DFT results

At the r2SCAN level, Sn on Si's site next to interstitial N in diamond cubic Si (Fd-3m) (charge +1, Cs symmetry, local vibrational mode: the 2nd highest of 3) (remark: the structure may be metastable in r2SCAN) shows an isotope shift of the harmonic wavenumber (¹⁵N in place of ¹⁴N at the defect's N) of -19.4 cm-1. At the B2GP-PLYP-D3(BJ)//ωB97X-D3(BJ) level, the gas-phase ion-pair formation e⁻ + BH2Et → BHEt⁺ + H⁻ + e⁻ (remark: not checked against measurements) shows a thermochemical threshold energy at 0 K of 10.66 eV. According to rev-vdW-DF2, the elementary step Al(CH3CH(CH2)CH3)Br2* → AlBr2* + CH3CH(CH2)CH3* over γ-TiAl(110) with Al termination (remark: this method missed its lab check; the saddle has no imaginary mode on a rigid slab) has an activation barrier from the adsorbed reactant of 0.34 eV and an energy of the transition state relative to the gas-phase reactant of -1.62 eV. At the optB88-vdW//r²SCAN+rVV10 level, MoO2Cl2 adsorbed on a full inhibitor layer of (dimethylamino)trimethylsilane (bound by SiMe3(NMe2) + H* → SiC3H9* + C2H7N; 2.0 per nm²), less one molecule per cell, on OH/NH-covered β-Si3N4(0001), with 6.0 OH nm⁻² and 6.0 NH nm⁻² (in-plane cell area 1.50 nm²) (remark: not checked against measurements; the slab has a lower form) shows a molecular adsorption energy (negative if bound) of -0.77 eV. According to ωB97X-D3(BJ), the encounter complex for gas-phase conversion of MoF6 and Al(CH3)3 into Mo(CH3)F5 and Al(CH3)2F by ligand exchange (spin singlet) has an entropy at 298 K and 1 bar relative to the separated reactants of -134.5 J/(mol K) and a total Hirshfeld charge on the first reactant's atoms of 0.19 e. According to transition-state theory on optB88-vdW//r²SCAN+rVV10, the reaction Ru(dmbd)(CO)3 → C9H9O3Ru* + H* (by C-H scission; Ru(dmbd)(CO)3 = tricarbonyl(2,3-dimethylbutadiene)ruthenium) at a full inhibitor layer of acetylacetone (enol) (bound by Hacac → C5H7O2* + ½ H2; 2.5 per nm²) on bare Ru(0001) (1.57 nm² cell, gas at 10 Pa) (remark: not checked against measurements; a product has no bond to the surface, and might desorb; an unconfirmed saddle; assumes that the H is carried off; its electronic state is in doubt; with estimated vibrations) has a log10 of the net rate per site in s⁻¹, ignoring competing reactions (150 °C) of -14.7, a log10 of the net rate per site in s⁻¹, ignoring competing reactions (250 °C) of -12.5 and a log10 of the net rate per site in s⁻¹, ignoring competing reactions (350 °C) of -10.9. At the r2SCAN level, an In atom (bonded to 6 O; 3.20 Å from the defect) at interstitial H (charge -1; as H on metal; nearest metals Ga at 1.6 Å, Zn at 2.9 Å, Ga at 3.2 Å, In at 3.2 Å and Ga at 3.3 Å) in amorphous InGaZnO4 (remark: such values missed their lab check, which had only other elements; a learned potential made the glass; usually not the lowest form at this charge) shows a quadrupole coupling C_Q of ¹¹⁵In of 407 MHz and a field-gradient asymmetry η of 0.60. According to DD-PBE0 on HSE06 geometries, C on O's site next to a vacancy of O in HfO2 (Pca21) (charge -1, spin 1/2, on the O site with 3 Hf at a mean 2.10 Å and the O site with 4 Hf at a mean 2.18 Å, about C1 symmetry, nucleus: O with 3 Hf at 2.03 to 2.15 Å, 3.24 Å from the atom with the most spin) (remark: this charge is never the stable one; the electron may be partly the host's own) has an isotropic ¹⁷O hyperfine coupling a of -15.3 MHz, an axial ¹⁷O hyperfine coupling b (A∥ = a + 2b) of -3.59 MHz, a quadrupole coupling eQVzz/h of ¹⁷O of 1.47 MHz and a net spin on the atom (in its Voronoi cell) of 0.048 electrons. At the HSE06 level, V_O+SH near the interface of amorphous Al2O3 on amorphous InGaZnO4 (in the amorphous InGaZnO4, 0.2 Å away from interface 1) (remark: one site in one model; the passivant doesn't stay bonded at the defect) shows a net spin moment (charge state +4) of 1 μB and a largest Hirshfeld spin of one atom, on S (charge state +4) of 0.48 μB. At the r²SCAN+rVV10 level, Pca2₁ ZrO2 with 3.12% Zn on cation sites, compensated by vacancies on 1.56% of O sites ((111) film, 0% biaxial strain, Zr31ZnO63 SQS cell, single domain, axis 1 = long axis, axis 3 ∥ P (fluorite reference)) shows a clamped-ion piezoelectric constant e33 of 0.62 C/m², an internal-strain part of the piezoelectric constant e33 of -2.16 C/m² and a clamped-ion elastic constant C33 of 415 GPa. At the transition-state theory on ωB97M-V//r²SCAN+rVV10 level, the etch step NF3(g) → 2 F (each on 1 W) + NF (on 1 O) (NF3 breaking its N-F bond) on clean (001)-oriented slab of monoclinic WO3 (1.08 nm² slab cell) (remark: not checked against measurements) shows a log10 of the rate of crossing the barrier in s⁻¹ (from the gas at 1 Torr, per free site, 25 °C) of -14.7, a log10 of the rate of crossing the barrier in s⁻¹ (from the gas at 1 Torr, per free site, 250 °C) of -7.9, a log10 of the rate of crossing the barrier in s⁻¹ (from the gas at 1 Torr, per free site, 600 °C) of -4.0, a log10 of the rate constant of crossing the barrier in s⁻¹ (from the adsorbed state, 25 °C) of -10.2, a log10 of the rate constant of crossing the barrier in s⁻¹ (from the adsorbed state, 250 °C) of -0.6 and a log10 of the rate constant of crossing the barrier in s⁻¹ (from the adsorbed state, 600 °C) of 4.6. At the harmonic transition-state theory on rev-vdW-DF2 level, decomposition of adsorbed CH2C to adsorbed CH2 and adsorbed atomic carbon on the Mo(321) surface (remark: this method missed its lab check on barriers) shows a log10 of the forward rate constant in s⁻¹ (200 °C) of 2.0, a log10 of the forward rate constant in s⁻¹ (300 °C) of 4.0, a log10 of the forward rate constant in s⁻¹ (400 °C) of 5.5 and a log10 of the backward rate constant in s⁻¹ (300 °C, per site at unit coverages) of 4.9. According to HSE06 on r²SCAN geometries, a Ga atom (bonded to 4 O at 1.82 to 1.84 Å) in a-InGaO (In:Ga = 1:2) (pristine, quenched model 1) (remark: such values missed their lab check; a learned potential made the glass) has a quadrupole coupling C_Q of ⁷¹Ga of -13.1 MHz. According to HSE06 on r²SCAN+rVV10 geometries, wurtzite GaN with La on 4.17% of the cation sites (stress-free, one quasi-random Ga46La2N48 cell, lowest unconstrained path found for polarization reversal in 48 formula units) (remark: not checked against measurements) has a switching barrier of 97.6 meV per formula unit. According to BEEF-vdW on rescaled rev-vdW-DF2 geometries, substitutional W at a site 1.8 Å below the Rh(100) surface (remark: the same calculation in rev-vdW-DF2 missed its lab check on pure metals) has a substitution energy (W taken from solid W, Rh returned to solid Rh) of -1.32 eV and a segregation energy (from the like site 3.7 Å deep, negative if this site is favored) of -0.49 eV. According to PBE0-D4//rev-vdW-DF2, solid Zr(C16H22Si)Cl2 (C16H22Si has SMILES CC(C)(C)c1c[cH-]c([Si](C)(C)c2ccc[cH-]2)c1) (molecular solid with P21/c symmetry, 4-formula-unit primitive cell, idealized ordered version of a disordered crystal) (remark: the same calculation in rev-vdW-DF2 missed its lab check on differences between like compounds) has a static sublimation energy (no vibrations) of 112.9 kJ/mol, a sublimation enthalpy at 298 K (estimated as the static energy minus 2RT) of 108.0 kJ/mol and a D4 dispersion part of the static sublimation energy of 113.6 kJ/mol.